We ran PBEsol on r2SCAN geometries on iridium impurity atoms dissolved in copper dialuminide (I4/mcm) (chemical potentials bounded by the elemental phases or spontaneous vacancy formation, competing compounds not considered) (remark: the same calculation in r2SCAN missed its lab check; this route is in doubt) and found that its Cu-rich equilibrium activation enthalpy of diffusion via V_Al, with its most stable site as the zero of energy is 3.02 eV and its activation energy for Al-vacancy-mediated diffusion at equilibrium under Al-rich conditions, referenced to the most stable site is 4.07 eV.